At the HSE06 level, a substitutional aluminum impurity neighboring a substitutional tellurium impurity in diamond cubic Si (charge 0, spin 1/2, about C3v symmetry, nucleus: Si with 4 Si at 2.35 to 2.36 Å, 5.76 Å from the atom with the most spin, mean of 6 alike) (remark: the cell is far too small for this state; the isotropic part lacks core polarization) shows a ²⁹Si Fermi contact term of -21.4 MHz and a ²⁹Si anisotropic HFCC A_aniso (A∥ = A_iso + 2A_aniso) of -0.35 MHz.
According to DD-PBE0 on HSE06 geometries, an aluminum-on-silicon substitution neighboring an aluminum-on-silicon substitution in β-Si₃N₄ (#176) (charge -1, spin 1/2, about Cs symmetry, nucleus: Si with 4 N at 1.69 to 1.75 Å, 3.43 Å from the atom with the most spin, mean of 4 alike) (remark: the isotropic part lacks core polarization) has a ²⁹Si Fermi contact term of 3.27 MHz and a ²⁹Si anisotropic HFCC A_aniso (A∥ = A_iso + 2A_aniso) of -0.47 MHz.
According to HSE06, Au on Si's site in 3C-SiC (F-43m) (3C polytype, charge +2, spin 1/2, about C3v symmetry, nucleus: Si with 4 C at 1.87 to 1.88 Å, 5.03 Å from the atom with the most spin, mean of 3 alike) (remark: the isotropic part lacks core polarization) has a ²⁹Si Fermi contact term of -2.67 MHz and a ²⁹Si anisotropic HFCC A_aniso (A∥ = A_iso + 2A_aniso) of -1.29 MHz.
At the HSE06 level, interstitial Co in zinc-blende SiGe (F-43m) (an ordered alloy, charge 0, spin 3/2, about Td symmetry, nucleus: Si with 4 Ge at 2.40 Å, 7.21 Å from the atom with the most spin, mean of 4 alike) (remark: the isotropic part lacks core polarization) shows a ²⁹Si Fermi contact term of -3.19 MHz and a ²⁹Si anisotropic HFCC A_aniso (A∥ = A_iso + 2A_aniso) of -0.06 MHz.
According to r²SCAN on HSE06 geometries, S on O's site next to a vacancy of O in α-quartz SiO2 (P3221) (charge +1, spin 1/2, about C1 symmetry, nucleus: Si with 3 O at 1.61 to 1.62 Å and 1 S at 2.10 Å, 3.45 Å from the atom with the most spin) (remark: this charge is never the stable one; the isotropic part lacks core polarization) has a ²⁹Si Fermi contact term of -32.7 MHz and a ²⁹Si anisotropic HFCC A_aniso (A∥ = A_iso + 2A_aniso) of -2.28 MHz.